DFT results

r2SCAN+rVV10 predicts that the reaction O-H* + Si(NMe2)4 → O-Si(NMe2)3* + HNMe2 (first ligand exchange) on α-cristobalite SiO2(101) slab with 4.9 single Si–OH groups per square nanometer of surface (1.63 nm² surface cell) has a Hirshfeld net atomic charge of the reacting hydrogen in the activated complex of 0.10 e, a Hirshfeld net atomic charge of the reacting silicon in the activated complex of 0.50 e, a Hirshfeld net atomic charge of the reacting nitrogen in the activated complex of -0.05 e, a vacuum-aligned highest occupied eigenvalue of the slab in the final state without any gas-phase product of -5.08 eV and an E_LUMO of the reacted slab vs. vacuum (any gas-phase product removed) of -0.82 eV.